ωB97M(2) with measured sublimation enthalpies predicts that the reaction Ru(chd)(CO)3(g) + 3/2 O2(g) → Ru(s) + C6H6(g) + 3 CO2(g) + H2(g) (chd: 1,3-cyclohexadiene) (remark: the same calculation in ωB97M-V missed its lab check) has a reaction enthalpy at 298 K of -6.71 eV.
ωB97M(2) with measured sublimation enthalpies predicts that the reaction Mo((CH3)3CN)2(N(CH3)2)2(g) + Zn(C2H5)2(g) → Mo(s) + Zn(g) + 2 CH3C(CH2)CH3(g) + 2 C2H4(g) + 4 HCN(g) + 6 H2(g) (remark: the same calculation in ωB97M-V missed its lab check) has a reaction enthalpy at 298 K of 8.63 eV.
ωB97M-V with measured sublimation enthalpies predicts that the reaction Rh(cod)Cp(g) + 69/2 O3(g) → Rh(s) + 13 CO2(g) + 69/2 O2(g) + 17/2 H2O(g) (cod: 1,5-cyclooctadiene) (remark: this method missed its lab check) has a reaction enthalpy at 298 K of -140.55 eV.
CCSD(T) with measured sublimation enthalpies and rev-vdW-DF2's formation energy of the solid predicts that the reaction 6 Al(N(CH3)2)3(g) + TiCpCl3(g) → Al3Ti(s) + 3 AlCl(g) + 18 CH3NCH2(g) + 5/2 C2H2(g) + 9 H2(g) has a reaction enthalpy at 298 K of 33.40 eV.
ωB97M(2) with measured sublimation enthalpies and rev-vdW-DF2's formation energy of the solid predicts that the reaction Al(N(CH3)2)3(g) + IrF6(g) + 3/2 H2(g) → IrAl(s) + 3 CH3NCH2(g) + 6 HF(g) (remark: the same calculation in ωB97M-V missed its lab check) has a reaction enthalpy at 298 K of -4.69 eV.
CCSD(T) with measured sublimation enthalpies and rev-vdW-DF2's formation energy of the solid predicts that the reaction 3 Ir(CH2CHCH2)3(g) + 5 SiH3CH3(g) → Ir3Si5(s) + 9 CH3CHCH2(g) + 5/2 C2H4(g) + 11/2 H2(g) has a reaction enthalpy at 298 K of -7.31 eV.
ωB97M-V with measured sublimation enthalpies and rev-vdW-DF2's formation energy of the solid gives the reaction NbCl5(g) + 11/2 Si2Cl6(g) + H2(g) → NbSi2(s) + 9 SiCl4(g) + 2 HCl(g) (remark: this method missed its lab check) a reaction enthalpy at 298 K of -2.91 eV.
ωB97M(2) with measured sublimation enthalpies predicts that the reaction IrCp(CO)2(g) + 1/2 CH3CH(CH3)OH(g) → Ir(s) + CpH(g) + 1/2 CH3C(CH2)OH(g) + 2 CO(g) (remark: the same calculation in ωB97M-V missed its lab check) has a reaction enthalpy at 298 K of 2.14 eV.
ωB97M(2) with measured sublimation enthalpies and rev-vdW-DF2's formation energy of the solid predicts that the reaction Ti(CH3)Cl3(g) + 7/2 SiH3N(CH3)2(g) → TiSi2(s) + 7/2 CH3NCH2(g) + 3/2 SiCl2(g) + 13/2 H2(g) + CH4(g) (remark: the same calculation in ωB97M-V missed its lab check) has a reaction enthalpy at 298 K of 5.24 eV.
ωB97M-V with measured sublimation enthalpies and rev-vdW-DF2's formation energy of the solid gives the reaction Co(iPr-amd)2(g) + 2 SiH3N(CH3)2(g) → CoSi2(s) + 2 HN(CH3)2(g) + 2 CH3CCH(g) + 4 CH3CN(g) + C2H4(g) + 7 H2(g) (iPr-amd: N,N'-diisopropylacetamidinate) (remark: this method missed its lab check) a reaction enthalpy at 298 K of 8.17 eV.
CCSD(T) with measured sublimation enthalpies and rev-vdW-DF2's formation energy of the solid predicts that MoSi2(s) growth from the gas-phase reactants MoO2Cl2 + 2 Si2Cl6 + 5 H2 with 2 SiCl3OH and 8 HCl as gaseous by-products has a reaction enthalpy at 298 K of -0.21 eV.
CCSD(T) with measured sublimation enthalpies and rev-vdW-DF2's formation energy of the solid predicts that the reaction 2 Ni(tmeda)Cl2(g) + 7 Al(CH3)3(g) → Ni2Al3(s) + 4 Al(CH3)2Cl(g) + 2 tmeda(g) + 13 CH3(g) (tmeda: tetramethylethylenediamine) has a reaction enthalpy at 298 K of 16.96 eV.